formula & symmetry & system & theory & remark & result \\
\hline
VCr₃ & P4/mmm & point defect Nb_{V}, 1 out of 8 & DFT (r2SCAN) & - & length of lattice vector a 4.064 Å; c-axis length 2.876 Å; avg. dopant–NN distance (8 neighbors) 2.530 Å; ΔV_atom/V_atom 1.423 % \\
AgCrO3F & C2/m & - & rVV10 & - & frequency of the lowest Γ-point optical mode (negative values denote imaginary frequencies) 44.62 cm^-1 \\
GaCl & C2/m & 2D form, number of layers: 2 & r2SCAN+D4 & - & cleavage energy 0.2 J/m² \\
(100) Au₄GaSnSb₂ surface & I4/mmm & 14.0-Å-thick slab & HISS & doubtful: it includes the strain energy of another functional's geometry & surface energy 0.4 J/m² \\
(010) SrLaGa₂ surface & P2₁/m & 6.5-Å-thick slab & DFT (r2SCAN) & - & work function Φ 2.9 eV \\
(112̄0) Mn₄AlSnC₂ surface & P6̄m2 & 5.9-Å-thick slab & DFT (r2SCAN) & not the ground state; doubtful & work function Φ 4.2 eV \\
ZrTi₂Te₆ & P3̄1m & 2D form, 1-layer slab & hybrid DFT (HSE06) & doubtful: it includes the strain energy of another functional's geometry & E_form -0.9 eV atom⁻¹ \\
Mg₃Y₃RhCuZn & P3 & point defect Rh_{Mg}⁰, 27-atom supercell, elemental reference states & DFT-PBEsol & - & formation enthalpy -0.4 eV \\